Calculated properties

compound, symmetry, functional, remark, formation energy per atom [eV/atom]
AgInSb, Fmmm, PBEsol, -, 0.04
PtNb, P4/mmm, RPA@r²SCAN, -, -0.69
ZrMnCu2S4, Fmm2, HSE06, -, -1.02
SrMg4S5, C2/m, MACE-MPA-0 (machine-learned potential), -, -1.52
PdTi2Zr, P4/mmm, PBEsol, -, -0.31
AgSrGe3, I4mm, PBEsol, -, -0.34
MgP3, R-3m, optPBE-vdW, -, -0.22
Al2NiMg, Cmcm, N12, -, -0.40
Cu3HfSe4, P-43m, AM05, -, -0.52
Al3PAs2, P3m1, HSE06, -, -0.66
In2C, P63/mmc, PET-MAD-S 1.6 (machine-learned potential), -, 0.68
Al3CoY2, Cm, LDA, doubtful: it includes the strain energy of another functional's geometry, -0.44
Co2CeMgP2, P-3m1, SevenNet-l3i5 (machine-learned potential), -, -0.83
K5H4I, Immm, PET-MAD-S 1.6+D3(BJ) (machine-learned potential), -, -0.56
HgW3, Pm-3n, PBEsol, -, 0.52
ordered SnS1.5Se0.5, C2/m, vdW-DF-C09, doubtful: it includes the strain energy of another functional's geometry, -0.54